Computed values

[HSE06 on r2SCAN geometries] low-density a-InGaZnO4 (ρ = 5.24 g/cm³), In atom (neighbours O at 2.10, 2.14, 2.16, 2.21, 2.32 and 2.33 Å; nearest metal In at 3.09 Å; 4.49 Å from the defect) at an O vacancy holding two H (charge +1; as two H on metals; the missing O was bonded to 2 In and 2 Zn; nearest metals In at 2.0 Å, In at 2.2 Å, Zn at 2.2 Å, Zn at 2.3 Å and Ga at 3.4 Å) (remark: a learned potential made the glass; this form is never the stable one in HSE06): spin-up minus spin-down s-electron count in the atomic PAW sphere = -0.002 electrons, p contribution to the atom's net spin in its projector augmented-wave (PAW) sphere = 0.001 electrons, spin-up minus spin-down d occupation in the atom's PAW sphere = 0.004 electrons